Computed values

formula	symmetry	theory	result
GaZn2Ti3	Cmmm	MACE-MPA-0 (machine-learned potential)	volume 15.6 Å³/atom
NiPtFe5Mn	Amm2	DFT (PBEsol)	density of states within about 0.4 eV of the Fermi level 1.019 states/eV per atom; spin polarisation near the Fermi level -27.18 %; largest spin moment on one atom 3.107 μB